Within DFT (PBEsol), tetragonal HfCa2Se4 in I4/mmm is found to have an energy of formation of -1.45 eV/atom.
orthorhombic Ni4RhFe in Amm2 was studied in vdW-DF-C09 (remark: doubtful: it includes the strain energy of another functional's geometry), where its energy of formation equals -0.03 eV/atom.